| formula | symmetry | theory | calculated band gap [eV] |
|---|---|---|---|
| Cs(NH3)OH | C2/m | HSE06 hybrid DFT | 5.49 |
| AlRu<sub>3</sub>Mn<sub>2</sub> | Cmmm | r2SCAN meta-GGA | 0.00 |
| HgCu<sub>2</sub>Ba<sub>3</sub>O<sub>6</sub> | P4/mmm | r2SCAN meta-GGA | 0.21 |
| Ga5AuTe8 | P-42m, no. 111 | HSE06 hybrid DFT | 0.93 |
| VKOF<sub>3</sub> | C2/m | HSE06 hybrid DFT | 4.36 |
| osmium tetraoxide (OsO<sub>4</sub>) | I-42m | HSE06 hybrid DFT | 4.51 |
| HfIn<sub>2</sub>F<sub>6</sub> | C2/m | HSE06 hybrid DFT | 3.24 |
| Ti<sub>2</sub>FrCl<sub>7</sub> | P2<sub>1</sub>/m | HSE06 hybrid DFT | 2.82 |
| SnRbF<sub>5</sub> | C2/c | HSE06 hybrid DFT | 7.24 |
| Ga<sub>12</sub>AgCa<sub>2</sub> | P4/nbm | r2SCAN meta-GGA | 0.00 |
| Sn<sub>2</sub>Ga<sub>2</sub>Sr<sub>2</sub>Ba | Immm | HSE06 hybrid DFT | 0.00 |
| GdAgP4O12 | P21/c | HSE06 hybrid DFT | 5.68 |